| formula | symmetry | system | functional | remark | result |
|---|---|---|---|---|---|
| pair of neutral Rh and Hf atoms in vacuum | - | lowest-energy state found, with respect to the isolated atoms | scalar-relativistic CCSD(T) | not checked against measurements; lacks spin-orbit coupling, which matters here | interatomic potential at 2 Å -5.193 eV |
| electron-attachment-induced dissociation of gaseous MoI into I⁻ and a neutral molybdenum atom | - | - | CCSD(T)//ωB97X-D3(BJ) | not checked against measurements | thermodynamic threshold energy at 0 K -0.41 eV |
| amorphous In-Ga-Zn oxide (In:Ga:Zn = 1:3:2) | - | O atom (bonded to 2 Ga and 1 Zn; 3.28 Å from the defect) at an O vacancy (charge 0; the missing O was bonded to 1 In, 1 Ga and 1 Zn; nearest metals Zn at 1.7 Å, In at 2.0 Å, Ga at 2.6 Å, Zn at 3.2 Å and Ga at 3.6 Å) | LAK on r2SCAN geometries | such values missed their lab check; a learned potential made the glass | ¹⁷O quadrupolar coupling constant C_Q 5.22 MHz |
| W_4 on single-layer MoTe2 | - | most stable configuration found, no reaction with the surface | HSE06+D3(BJ)//r2SCAN+rVV10 | the same calculation in r2SCAN+rVV10 missed its lab check; an atom lies within the surface; includes the cost of raising sunken adatoms to the surface; rests on an intact structure that is metastable against reacting with the surface | energy gain per atom on clustering of isolated adatoms (positive if clustering is favorable) -1.19 eV |
| reaction WF6(g) + SiH4(g) → W(SiH3)F5(g) + HF(g) | - | - | ωB97X-D3(BJ) | - | internuclear separation of the reacting W–F bond in the first reactant 1.84 Å; Mayer bond order of the reacting W-F bond in the first reactant 1.09; q_Hirshfeld(W) in the first reactant 0.99 e; second reactant's reacting H–Si bond length 1.48 Å; Mayer bond order of the reacting H-Si bond in the second reactant 0.96 |
| substitutional Cu (Si site, 1.4 Å deep) in Si-terminated RhSi(011) (MnP prototype) | - | c > a > b cell setting | BEEF-vdW on rescaled rev-vdW-DF2 geometries | the same calculation in rev-vdW-DF2 missed its lab check on pure metals | reaction energy ΔE for host + Cu(s) → Cu-substituted host + Si(s) 2.24 eV; impurity segregation energy, E(this site) − E(same site type 4.2 Å deep) -0.08 eV |
| hydroxylated alpha-phase Al2O3 (0001) with 15.3 × 10¹⁴ bridging OH groups per cm² | - | surface O atom (bonded to H and 2 Al, and to Zn of the adsorbate; donating 2 H bonds to O; level with the adsorbate-free surface's top heavy atom; one of 2 alike) beside intact adsorbed ZnCl2, 0.73 nm⁻² coverage | r2SCAN ΔSCF on r2SCAN+rVV10 geometries | its lab check passed, but had no case like this | O 1s binding energy (referenced to the vacuum level of the adsorbate-free surface, calibrated to one measured line) 536.00 eV; ΔE_B(O 1s) relative to the substrate line 1.76 eV; initial-state contribution to the substrate-referenced oxygen 1s binding-energy shift 1.31 eV; O 1s XPS shift due to final-state effects, measured from the substrate's own peak 0.45 eV |
| Al | Fm-3m | migration of a substitutional Sn impurity atom into a neighboring V_Al, jump vector (0, 0.5, 0.5) in fractional coordinates, jump length 2.83 Å | DFT (r2SCAN) | not checked against measurements | forward hop barrier 0.41 eV |